YAsTe [Pnma, orthorhombic], sheared by +4.5% between the [001] and [100] axes; DFT-r2SCAN (remark: doubtful: the cells may differ in a second way, such as a distortion that only some of them made, so their differences needn't come from the stated change); strain energy Es 2.943 meV per atom; tangential stress 1.065 GPa
TaPt2SSe5 [P3m1]; r²SCAN+rVV10; enthalpy of formation -0.6 eV/atom
Te2Se [P63mc, hexagonal], -1.5% strain applied along the [0001] axis; revM11; theoretical electronic band gap 4.3 eV
Fe3PtNi2 [P3m1]; DFT-PBEsol; density of states within about 0.2 eV of the Fermi energy 1.260 states/eV per atom; spin polarisation in the vicinity of the Fermi level -69.58 %; max. atomic spin moment ms 2.646 μB; orbital contribution to the magnetic moment of the most magnetic element 0.074 μB
Mo4IrRhNi2 [P4/mmm, tetragonal]; DFT-PBEsol; enthalpy of formation -0.1 eV/atom
Au7AgCuSn3 [Imm2, orthorhombic], -2.4% strain applied along the [010] axis; MACE-MPA-0 (machine-learned potential); strain energy Es 0.898 meV per atom; σ_uniaxial (tensile > 0) -0.605 GPa
KCdCl2Br [P4/mmm, tetragonal]; DFT-HSE06; elastic stiffness constant C33 52.19 GPa; elastic stiffness constant C44 9.40 GPa; Poisson's ratio from the Hill-averaged bulk and shear moduli 0.317; speed of sound (longitudinal, polycrystalline) 3.803 km s⁻¹; speed of sound (shear waves, polycrystal) 1.968 km s⁻¹; Debye temperature derived from elastic moduli 210.9 K
Hf2MoSnTe6S2 [P2/m, monoclinic]; r²SCAN+rVV10; density of states within about 0.4 eV of the Fermi energy 0.344 states/eV per atom; spin polarisation in the vicinity of the Fermi level 24.03 %; max. atomic spin moment ms 2.091 μB
MoNi3 [Pmmn, orthorhombic], (010)-plane biaxial strain: +2.4%; PET-OMat-S (machine-learned potential); strain energy Es 16.54 meV per atom; ⟨σ∥⟩ (tension positive) 9.177 GPa
4H-SiC [P63mc], +1.2% shear strain between [1-100] and [0001]; DD-r²SCANH; theoretical minimum direct band gap 4.680 eV; vs experimental value: unstrained SiC (3C, F-43m): smallest direct gap 6.0 eV (298 K)
KVS2O8 [C2/m, monoclinic]; DFT-r2SCAN; magnetization M 0.2 Bohr magnetons per atom
SrAuBiSe3 [P21/m], on the lattice of BaAuBiSe3; DFT-PBEsol; mean nearest-neighbor separation 2.827 Å; mean distance between the strontium site and the 10 closest atoms 3.441 Å